* ordered In0.5Ga0.5Se (space group R3m): PBEsol+D3(BJ) computed VBM–CBM gap 0.31 eV